Simulation summary

Mo(CH<sub>2</sub>CHCH<sub>2</sub>)* → Mo(CH<sub>2</sub>CHCH)* + H* on Mo(110) by rev-vdW-DF2 → carbon-hydrogen distance in the activated complex (bond being broken) 1.53 angstrom, imaginary frequency of the transition state (magnitude, rigid slab) 999 cm⁻¹, net Bader charge on the adsorbate in the activated complex -1.06 e, zero-point energy contribution to the forward activation barrier -0.15 eV
cubic tungsten [Im-3m], S interstitial (S<sub>i</sub>), lowest-energy site, S coordinated by 6 W, S from H<sub>2</sub>S with H<sub>2</sub> released by r²SCAN+rVV10 on rescaled r²SCAN geometries (remark: not checked against measurements) → dissolution energy neglecting zero-point vibrations 6.21 eV, ΔE<sub>sol</sub> (with r2SCAN ZPE correction) 6.16 eV
an O vacancy near the interface of amorphous HfO2 on amorphous SiO2, 0.8 Å into the amorphous SiO2 from interface 1, total charge 0, reaction: the O vacancy + H2 → 2 H on its cations by r²SCAN + transition-state theory with a kT/h prefactor (remark: one path at one site in one model; the bonds that change differ from those named; may include a change elsewhere in the stack; not checked against measurements) → common logarithm of the forward rate coefficient in s⁻¹, with zero-point correction, at 125 °C -21.9, common logarithm of the forward rate coefficient in s⁻¹, with zero-point correction, at 400 °C -7.5, log10 of the reverse-reaction rate per second with zero-point vibrational energy correction, 125 °C -9.2, log10 of the reverse-reaction rate per second with zero-point vibrational energy correction, 400 °C 0.0
Ta(NH<sub>2</sub>)I<sub>2</sub>* → Ta(NH)I<sub>2</sub>* + H* on the N-terminated ε-TaN(10-11) surface by optB88-vdW//rev-vdW-DF2 (remark: the same calculation in rev-vdW-DF2 missed its lab check) → activation barrier relative to the adsorbed reactant 0.75 eV